| formula | space group | functional | result |
|---|---|---|---|
| triclinic Na2AgZnF8 | P-1, No. 2 | r²SCAN shifted to the HSE06 gap | refractive index at 589 nm for light polarized at 46° to b 1.49; RI at 589 nm (vibration direction 38° from a) 2.00; 589 nm refractive index for polarization 46° off the c-axis 2.06 |
| CaAl2Br8 | C2/m | r²SCAN+rVV10 shifted to the HSE06 gap | nb(589 nm) 1.76; 589 nm refractive index for polarization 34° off the c-axis 1.79; RI at 589 nm (vibration direction 28° from a) 1.80 |
| monoclinic PtSeO3 | P21/m, No. 11 | r²SCAN+rVV10 shifted to the HSE06 gap | refractive index (589 nm, nearly ⊥ ab plane) 2.15; RI at 589 nm (vibration direction 5° from a) 2.28; nb(589 nm) 2.43 |
| tetragonal RbTlH2Cl4 | I422, No. 97 | r²SCAN shifted to the HSE06 gap+SOC | ordinary-ray index of refraction at a wavelength of 589 nm 1.87; refractive index at 589 nm for light polarized along c 1.78 |
| trigonal SrCeInCl6 | P-31c, No. 163 | r²SCAN+U shifted to the HSE06 gap | ordinary-ray index of refraction at a wavelength of 589 nm 1.68; refractive index at 589 nm for light polarized along c 1.65 |
| La3NiGaS7 | P63 | r²SCAN shifted to the HSE06 gap | ordinary-ray index of refraction at a wavelength of 589 nm 2.57; refractive index at 589 nm for light polarized along c 2.60 |
| triclinic Mn3Cr3W2O16 | P1, No. 1 | r²SCAN+U shifted to the HSE06 gap | 589 nm refractive index for polarization 11° off the c-axis 2.53; refractive index at 589 nm for light polarized at 50° to b 2.71; RI at 589 nm (vibration direction 23° from a) 2.79 |
| orthorhombic Ba2H2O | Ibam, No. 72 | r²SCAN+rVV10 shifted to the HSE06 gap | refractive index along the a axis at 589 nm 1.84; nb(589 nm) 1.88; refractive index at 589 nm for light polarized along c 1.91 |
| orthorhombic CsAgH2I4 | I222, No. 23 | r²SCAN+rVV10 shifted to the HSE06 gap | refractive index along the a axis at 589 nm 2.21; nb(589 nm) 2.09; refractive index at 589 nm for light polarized along c 1.88 |
| monoclinic Rb3DyBi2Te6 | C2/m, No. 12 | r²SCAN+rVV10 shifted to the HSE06 gap | index of refraction at 589 nm for light polarized perpendicular to the ab-plane 3.14; refractive index along the a axis at 589 nm 3.95; nb(589 nm) 3.96 |
| tetragonal Li6FeN4 | P42/nmc, No. 137 | r²SCAN shifted to the HSE06 gap | ordinary-ray index of refraction at a wavelength of 589 nm 2.99; refractive index at 589 nm for light polarized along c 2.52 |
| Rb2NpO4(O2) | Immm | r²SCAN shifted to the HSE06 gap | refractive index along the a axis at 589 nm 1.65; nb(589 nm) 1.88; refractive index at 589 nm for light polarized along c 1.87 |
| CaVSiO5 | C2/c | r²SCAN+U shifted to the HSE06 gap | n(589 nm) for E ⊥ bc 1.94; nb(589 nm) 1.96; refractive index at 589 nm for light polarized along c 2.32 |
| triclinic C16H24MnN6O10S4 | P-1, No. 2 | r²SCAN+rVV10 shifted to the HSE06 gap | RI at 589 nm (vibration direction 14° from a) 1.58; 589 nm refractive index for polarization 6° off the c-axis 1.80; refractive index at 589 nm for light polarized at 33° to b 2.10 |
| monoclinic C14H15NOS | Pc, No. 7 | r²SCAN+rVV10 shifted to the HSE06 gap | 589 nm refractive index for polarization 5° off the c-axis 1.71; nb(589 nm) 1.83; principal refractive index at 589 nm (axis close to the bc-plane normal) 1.97 |
| orthorhombic Y3ReO7 | C2221, No. 20 | r²SCAN shifted to the HSE06 gap | refractive index along the a axis at 589 nm 2.15; nb(589 nm) 2.31; refractive index at 589 nm for light polarized along c 2.23 |
| monoclinic Rb2Pb2S3 | C2/c, No. 15 | r²SCAN+rVV10 shifted to the HSE06 gap | nb(589 nm) 2.47; principal refractive index at 589 nm (axis close to the bc-plane normal) 2.49; 589 nm refractive index for polarization 6° off the c-axis 2.72 |
| monoclinic Li4InOsO6 | C2, No. 5 | r²SCAN shifted to the HSE06 gap | index of refraction at 589 nm for light polarized perpendicular to the ab-plane 2.06; refractive index at 589 nm for light polarized at 24° to b 2.17; RI at 589 nm (vibration direction 24° from a) 2.27 |
| orthorhombic Ca5Ga2P6 | Pbam, No. 55 | r²SCAN shifted to the HSE06 gap | refractive index along the a axis at 589 nm 3.31; nb(589 nm) 3.94; refractive index at 589 nm for light polarized along c 3.31 |
| rhombohedral SnGe3Br8 | R-3m, No. 166 | r²SCAN+rVV10 shifted to the HSE06 gap | ordinary-ray index of refraction at a wavelength of 589 nm 2.58; refractive index at 589 nm for light polarized along c 2.48 |
| trigonal RbNaPdF6 | P312, No. 149 | r²SCAN shifted to the HSE06 gap | ordinary-ray index of refraction at a wavelength of 589 nm 1.53; refractive index at 589 nm for light polarized along c 1.52 |
| monoclinic Tl2HgSnBr4 | C2/m, No. 12 | r²SCAN+rVV10 shifted to the HSE06 gap | RI at 589 nm (vibration direction 29° from a) 2.63; 589 nm refractive index for polarization 50° off the c-axis 2.76; nb(589 nm) 2.86 |
| monoclinic ZrPO4 | Cm, No. 8 | r²SCAN shifted to the HSE06 gap | nb(589 nm) 1.81; refractive index (589 nm, nearly ⊥ ab plane) 1.88; RI at 589 nm (vibration direction 9° from a) 1.97 |
| tetragonal HgFe2S2 | I4/mmm, No. 139 | r²SCAN+rVV10 shifted to the HSE06 gap | ordinary-ray index of refraction at a wavelength of 589 nm 3.80; refractive index at 589 nm for light polarized along c 2.75 |
| orthorhombic LiVO(AsO4) | Pnma, No. 62 | r²SCAN+U shifted to the HSE06 gap | refractive index along the a axis at 589 nm 2.05; nb(589 nm) 1.87; refractive index at 589 nm for light polarized along c 1.85 |
| triclinic C16H12FeO2Se | P-1, No. 2 | r²SCAN+rVV10 shifted to the HSE06 gap | 589 nm refractive index for polarization 17° off the c-axis 1.72; RI at 589 nm (vibration direction 38° from a) 1.87; refractive index at 589 nm for light polarized at 53° to b 2.32 |
| tetragonal Cs4IO5 | I4, No. 79 | r²SCAN+rVV10 shifted to the HSE06 gap | ordinary-ray index of refraction at a wavelength of 589 nm 1.92; refractive index at 589 nm for light polarized along c 1.78 |
| orthorhombic Ag2SnSeS2 | Cmc21, No. 36 | r²SCAN+rVV10 shifted to the HSE06 gap | refractive index along the a axis at 589 nm 3.13; nb(589 nm) 2.93; refractive index at 589 nm for light polarized along c 2.91 |
| triclinic Na2CeCuF8 | P-1, No. 2 | r²SCAN shifted to the HSE06 gap | RI at 589 nm (vibration direction 42° from a) 1.53; refractive index at 589 nm for light polarized at 45° to b 1.58; 589 nm refractive index for polarization 15° off the c-axis 1.70 |
| C12H6Li2O4 | P21/c | r²SCAN+rVV10 shifted to the HSE06 gap | 589 nm refractive index for polarization 30° off the c-axis 1.65; nb(589 nm) 1.98; RI at 589 nm (vibration direction 20° from a) 2.36 |
| CaTeO3 | P21/c | r²SCAN shifted to the HSE06 gap | principal refractive index at 589 nm (axis close to the bc-plane normal) 1.84; 589 nm refractive index for polarization 7° off the c-axis 1.90; nb(589 nm) 1.93 |
| rhombohedral Fr2Hf(BO3)2 | R-3m, No. 166 | r²SCAN shifted to the HSE06 gap | ordinary-ray index of refraction at a wavelength of 589 nm 1.76; refractive index at 589 nm for light polarized along c 1.70 |